[r2SCAN+rVV10] SiO₂ (amorphous, low density), one Ar atom, transition state with closest guest–host pair Ar···O at 2.93 Å, in one cell's bottleneck, bounded by a ring of 9 Si plus 9 O and centred 2.78 Å from the nearest atom of the glass without the guest (remark: the glass is a bond-switching model): harmonic wavenumber ν̃ of the highest-frequency guest mode in a rigid glass matrix = 140 cm^-1, harmonic wavenumber ν̃ of the 2nd highest guest mode in a rigid glass matrix = 70 cm^-1
[r2SCAN+rVV10] porous low-k organosilicate glass (SiCOH) with two methyl groups per three Si atoms (simulated as Si₂₇C₁₈O₄₅H₅₄), one HCl molecule, site of lowest insertion energy in one supercell, nearest atom of the unperturbed glass 3.01 Å from its center, tightest contact H–O 1.78 Å, thermal motion neglected (remark: the glass is a bond-switching model): harmonic wavenumber ν̃ of the highest-frequency guest mode in a rigid glass matrix = 2520 cm^-1, harmonic wavenumber ν̃ of the 2nd highest guest mode in a rigid glass matrix = 570 cm^-1, guest harm. vib. freq. (3rd highest, glass fixed) = 490 cm^-1, harmonic vibrational frequency of the guest's 4th highest mode with the glass atoms frozen = 110 cm^-1, harmonic vibrational frequency of the guest's 5th highest mode with the glass atoms frozen = 50 cm^-1, harmonic vibrational frequency of the guest's 6th highest mode with the glass atoms frozen = 20 cm^-1